- CuGa<sub>2</sub>AsSe<sub>2</sub> in Cmc2<sub>1</sub>, No. 36: DFT (r2SCAN) clamped-ion dielectric permittivity ε(∞) 12.1, ionic dielectric constant 3.30, refractive index (RI) 3.48, optical anisotropy Δn 0.391, electronic zero-frequency reflectivity R(0) 0.307, optical polarizability 25.4 Å³ per formula unit
- RbCd(CO3)F in P-6m2: DFT (r2SCAN) (remark: has imaginary modes) clamped-ion dielectric permittivity ε(∞) 2.71, refractive index (RI) 1.65, optical anisotropy Δn 0.143, electronic zero-frequency reflectivity R(0) 0.060, optical polarizability 8.86 Å³ per formula unit, maximum polar-mode LO frequency ω<sub>LO</sub> 1543 cm^-1
- BaPt<sub>2</sub>S<sub>3</sub> in P4<sub>1</sub>2<sub>1</sub>2, No. 92: DFT (r2SCAN) clamped-ion dielectric permittivity ε(∞) 7.66, ionic dielectric constant 8.18, refractive index (RI) 2.77, optical anisotropy Δn 0.307, electronic zero-frequency reflectivity R(0) 0.220, optical polarizability 23.7 Å³ per formula unit
- LaAuS<sub>2</sub> in Pnnm, No. 58: hybrid DFT (HSE06) clamped-ion dielectric permittivity ε(∞) 6.41, refractive index (RI) 2.53, optical anisotropy Δn 0.211, electronic zero-frequency reflectivity R(0) 0.188, optical polarizability 15.5 Å³ per formula unit